With GGA-PBEsol, we obtain for the (11$\bar{2}$0) surface of ordered MgS$_{0.25}$Se$_{0.75}$ in P$\bar{6}$m2, #187 (8.9 Å thick film) a surface energy of 0.45 J/m2.